Calculated properties

Within r²SCAN, an O atom (bonded to 1 In, 2 Ga and 1 Zn at 1.83 to 2.30 Å) in a-In–Ga–Zn–O with cation ratio In:Ga:Zn = 2:1:3 (sample 1, generated by quenching, no defect introduced) (remark: such values missed their lab check; a learned potential made the glass) is found to have a ¹⁷O C_Q of 3.56 MHz and an EFG asymmetry parameter η of 0.74.
Within HSE06 on r²SCAN geometries, an O atom (bonded to 1 In, 1 Ga and 1 Zn; 3.79 Å from the defect) at interstitial H (charge +1; as a hydroxyl; nearest metals Ga at 2.4 Å, Zn at 2.5 Å, Ga at 3.2 Å, In at 3.3 Å and In at 3.6 Å) in a-In–Ga–Zn–O with cation ratio In:Ga:Zn = 1:1:2 (remark: such values missed their lab check; a learned potential made the glass) is found to have a ¹⁷O C_Q of 4.08 MHz.
Within LAK on r²SCAN geometries, an O atom (bonded to 3 Ga; 2.47 Å from the defect) at an O vacancy (charge 0; the missing O was bonded to 1 In, 1 Ga and 1 Zn; nearest metals Ga at 1.5 Å, Zn at 1.7 Å, In at 2.1 Å, Ga at 2.8 Å and Ga at 3.3 Å) in amorphous InGaZnO4 of low density (5.53 g/cm³) (remark: such values missed their lab check; a learned potential made the glass) is found to have a ¹⁷O C_Q of 5.14 MHz.
Within r²SCAN, an O atom (bonded to 4 Ga; 3.54 Å from the defect) at interstitial H (charge +1; as a hydroxyl; nearest metals Ga at 2.4 Å, Ga at 2.6 Å, Ga at 2.6 Å, Ga at 3.1 Å and Ga at 3.4 Å) in amorphous form of Ga2O3 (remark: such values missed their lab check; a learned potential made the glass; includes a lasting rearrangement of the glass) is found to have a ¹⁷O C_Q of -1.71 MHz and an EFG asymmetry parameter η of 0.59.
An O atom (bonded to 1 In and 2 Ga; 3.21 Å from the defect) at interstitial H (charge -1; as a hydroxyl; nearest metals Zn at 2.4 Å, Zn at 2.5 Å, Ga at 2.5 Å, Zn at 2.8 Å and In at 3.1 Å) in amorphous In-Ga-Zn oxide (In:Ga:Zn = 1:3:2) was studied in HSE06 on r²SCAN geometries (remark: such values missed their lab check; a learned potential made the glass; metals trap two of the electrons, and in HSE06 such forms are almost never as stable as charge +1; includes a lasting rearrangement of the glass), where its ¹⁷O C_Q equals 3.64 MHz.
An O atom (bonded to 3 Zn at 1.83 to 1.89 Å) in amorphous In-Ga-Zn oxide (In:Ga:Zn = 1:3:6) (defect-free, quenched sample 3) was studied in r²SCAN with semicore states (remark: such values missed their lab check; a learned potential made the glass), where its ¹⁷O C_Q equals 5.02 MHz.
Within HSE06 on r²SCAN geometries, an O atom (bonded to 1 Ga and 2 Zn at 1.80 to 1.98 Å) in a-Ga-Zn-O (cation ratio Ga:Zn = 2:1) (sample 1, generated by quenching, no defect introduced) (remark: such values missed their lab check; a learned potential made the glass) is found to have a ¹⁷O C_Q of 5.08 MHz.
Within r²SCAN, an O atom (bonded to 1 In, 2 Ga and 1 Zn at 1.89 to 2.48 Å) in a-In–Ga–Zn–O with cation ratio In:Ga:Zn = 2:1:2 (sample 4, generated by quenching, no defect introduced) (remark: such values missed their lab check; a learned potential made the glass; the sign means little, as η is near 1) is found to have a ¹⁷O C_Q of -1.59 MHz and an EFG asymmetry parameter η of 0.93.